Simulation summary

Formula	Case	Functional	Remark	Hafnium 4f7/2 core-electron binding energy shift (ΔCEBE) from the same level in the substrate [eV]
HfO2(-111) (monoclinic, fluorinated, F coverage 18.3 nm⁻²)	surface Hf atom (bonded to 5 F and 3 O; 2.1 Å below the adsorbate-free surface's top heavy atom; one of 2 alike) beside intact adsorbed TiCl4, adsorbed at a surface density of 0.76 × 10¹⁴ per cm²	HSE06 ΔSCF on r²SCAN+rVV10 geometries	its lab check passed, but had no case like this; the surface is metastable, as it has a lower form; partly dissociated, with a bond stretched by over 18%; a bond of the surface opens; less sure for a transition metal in a compound	0.49